Computed values

According to PBE0-D3(BJ)//ωB97X-D3(BJ), gaseous BiI2 (name: bismuth diiodide) (remark: not checked against measurements) has a first vertical ionization energy of 7.64 eV, an IE_ad of 7.70 eV and an adiabatic electron affinity of 2.55 eV.

According to r²SCAN, MoSi2 (space group I4/mmm) (C11b phase, pure shear stress on the (001) plane in the [100] direction) has a min. Si-Si distance at max. stress (neighbors defined at zero strain) of 2.43 angstrom, a longest Si–Si bond length at peak stress (bonds as defined in the unstrained crystal) of 3.02 angstrom, a shortest Mo–Si bond length at peak stress among bonds present in the unstrained crystal of 2.49 angstrom and a d_max(Mo–Si) at peak stress over pairs that are neighbors at zero strain of 2.83 angstrom.

According to transition-state theory on RPBE//r²SCAN+rVV10, the etch step HCl(g) → Cl (on 1 Al) + H (on 3 Al) (HCl breaking its H-Cl bond) on pristine Al(111) surface (1.10 nm² supercell) (remark: not checked against measurements) has a log10(rate/s⁻¹) per free site, from the gas at 1 Torr and 25 °C of -1.7, a log10(rate/s⁻¹) per free site, from the gas at 1 Torr and 250 °C of 0.6 and a log10(rate/s⁻¹) per free site, from the gas at 1 Torr and 600 °C of 2.0.

At the r²SCAN+rVV10 level, the reaction SbH3(g) → SbH2* + H* (dissociative adsorption) at two bonded surface atoms (bare Ge and bare Ge) on otherwise H-terminated Ge(110) (1.36 nm² supercell) (remark: not checked against measurements) shows an energy of adsorption before reaction, with negative values for bound states of -0.70 eV and a reaction energy from separated reactants to product of -2.08 eV.